Calculated properties

Compound; Symmetry; Case; Method; Remark; Result
β-AlGaO3/β-Ga1.5Al0.5O3 heterojunction, (−201) orientation, at the in-plane lattice constant of β-AlGaO3; -; -; a dielectric-dependent hybrid + SOC; this method failed a lab check: barrier for holes; hole barrier from β-AlGaO3 into β-Ga1.5Al0.5O3 -0.167 eV
MgNi2Sn; Fm-3m; -; r²SCAN; -; ΔH_f -0.23 eV/atom
tetragonal SnO2 (100)/orthorhombic BaSi2O5 (100); -; -; r2SCAN+rVV10; -; separation work 0.346 J/m2
film of monoclinic HgCdO2 (010) on hexagonal WSe2 (0001); -; -; r2SCAN+rVV10 with HSE06 band edges; -; "hole barrier from HgCdO2 into WSe2 -0.784 eV; electron barrier from WSe2 into HgCdO2 -0.349 eV"
lithium niobate-type LiTaO3 (10−10) with an Os (0001) overlayer; -; -; r2SCAN+rVV10; this method failed a lab check: a work of adhesion's change between two substrates; "ideal work of separation (W_sep) 1.38 J/m2; adhesion energy W_ad (capped at twice the metal's surface energy) 1.38 J/m2; contact angle (CA) 128 deg"
Cmce LaOS(111) on F-43m GaAs(110); -; -; r2SCAN+rVV10; -; "separation work 0.448 J/m2; closest atomic contact across the interface 2.36 Å; interfacial dipole -1.06 eV"
tetragonal SrGa4 (101)/orthorhombic BaPdS2 (010); -; -; r2SCAN+rVV10; -; "closest atomic contact across the interface 2.80 Å; interfacial dipole -0.731 eV"
film of cubic PbSe (110) on orthorhombic GdAlO3 (001); -; -; r2SCAN+rVV10 with HSE06 band edges; 4f levels left out; "hole barrier from PbSe into GdAlO3 2.89 eV; electron barrier from GdAlO3 into PbSe -3.63 eV"
Im-3m Nb(111) on C2/c Al2Ge2O7(100); -; -; r2SCAN+rVV10 with HSE06 band edges; this method failed a lab check: a barrier's change between two metals on one substrate; "n-type Schottky barrier 1.56 eV; p-type Schottky barrier 4.10 eV"
CaZn2Al4; Cmmm; -; r²SCAN; -; "density 3.62 g cm⁻³; energy relative to the most stable decomposition products 44 meV per atom; crystal binding energy relative to isolated atoms 2.97 eV/atom; N(E_F) 0.29 per eV per atom"
orthorhombic perovskite-type SrHfO3 (001) with a Sr (111) overlayer; -; -; r2SCAN+rVV10; this method failed a lab check: a work of adhesion's change between two substrates; "ideal work of separation (W_sep) 0.910 J/m2; contact angle (CA) 0 deg"
trigonal ZrS2 (0001)/cubic Si (110), lattice match 4; -; -; r2SCAN+rVV10; -; "separation work 0.643 J/m2; closest atomic contact across the interface 2.18 Å; interfacial dipole 1.06 eV"
Ti(0001) on Sc2O3(110) (bixbyite structure); -; -; r2SCAN+rVV10; this method failed a lab check: a work of adhesion's change between two substrates; "ideal work of separation (W_sep) 2.07 J/m2; adhesion energy W_ad (capped at twice the metal's surface energy) 2.07 J/m2; contact angle (CA) 97.9 deg"
I4/mcm Ta2Ni(110) on Pm-3m LaMg(111); -; -; r2SCAN+rVV10; -; "separation work 3.27 J/m2; closest atomic contact across the interface 2.85 Å; junction contact potential 1.53 eV"
cubic LaZn (111)/α-ThSiO4 (110); -; -; r2SCAN+rVV10; this method failed a lab check: work of separation; separation work 1.39 J/m2
WC-type MoP (0001)/monoclinic MoO2 (100), lattice match 3; -; -; r2SCAN+rVV10; -; "separation work 3.09 J/m2; closest atomic contact across the interface 1.96 Å; junction contact potential -0.0966 eV"
rhombohedral Bi (01-12)/orthorhombic Si2CN4 (100); -; -; r2SCAN+rVV10; -; "closest atomic contact across the interface 2.31 Å; interfacial dipole -1.41 eV"
delafossite PtCoO2 (0001)/monoclinic Sc2Si2O7 (110); -; -; r2SCAN+rVV10; this method failed a lab check: work of separation; separation work 2.32 J/m2
D022 NbGa3 (101)/tetragonal Ca4As2O (001); -; -; r2SCAN+rVV10; -; "closest atomic contact across the interface 2.48 Å; interfacial dipole 1.72 eV"
Im-3m W(110) on P63/mmc BaAgSb(10-10); -; -; r2SCAN+rVV10 with HSE06 band edges; this method failed a lab check: a barrier's change between two metals on one substrate; "n-type Schottky barrier 0.543 eV; p-type Schottky barrier -0.188 eV"
rhombohedral GeTe (11-20)/tetragonal Ba2ZrO4 (110), lattice match 2; -; -; r2SCAN+rVV10; -; "separation work 1.04 J/m2; closest atomic contact across the interface 1.83 Å; interfacial dipole 1.41 eV"
hexagonal NiSb (10-10)/cubic LaAlO3 (110); -; -; r2SCAN+rVV10; -; "closest atomic contact across the interface 2.52 Å; interfacial dipole 0.226 eV"
film of tetragonal InGaAs2 (100) [zincblende (110)] on zinc-blende ZnTe (110); -; -; r2SCAN+rVV10 with HSE06 band edges; -; "hole barrier from InGaAs2 into ZnTe 0.205 eV; electron barrier from ZnTe into InGaAs2 -1.27 eV"
GaPO4; C2221; (101) surface plane; r²SCAN; perhaps lowered by a distortion; surface energy σ 0.94 J/m2
Ca on top of InP (100); -; -; r²SCAN; -; interface energy per unit area -2.88 J/m2
hcp Er (10-10)/cubic SiGe (110); -; -; r2SCAN+rVV10; this method failed a lab check: work of separation; separation work 3.04 J/m2
cubic Si (110)/orthorhombic AlInN2 (100) [wurtzite (11-20)]; -; -; r2SCAN+rVV10; -; "separation work 2.47 J/m2; closest atomic contact across the interface 1.72 Å; interfacial dipole 1.04 eV"
P42/mnm RuO2(100) on I4/mcm Hf2Si(001), fit 2; -; -; r2SCAN+rVV10; -; "separation work 6.19 J/m2; closest atomic contact across the interface 1.97 Å; junction contact potential 1.45 eV"
SrFI/GaS vdW heterojunction; -; -; r2SCAN+rVV10 with HSE06 band edges; -; electron barrier from GaS into SrFI 1.74 eV
α-Ta (110)/orthorhombic SrHfO3 (010) interface, lattice match 3; -; -; r2SCAN+rVV10 with HSE06 band edges; this method failed a lab check: a barrier's change between two metals on one substrate; "n-type Schottky barrier 1.70 eV; p-type Schottky barrier 4.04 eV"
cubic LaS (100)/C-type Ho2O3 (110); -; -; r2SCAN+rVV10; this method failed a lab check: work of separation; separation work 0.977 J/m2
film of tetragonal HgCdTe2 (001) [zincblende (100)] on monoclinic Y2GeO5 (10-1); -; -; r2SCAN+rVV10 with HSE06 band edges; -; "hole barrier from HgCdTe2 into Y2GeO5 2.43 eV; electron barrier from Y2GeO5 into HgCdTe2 -3.00 eV"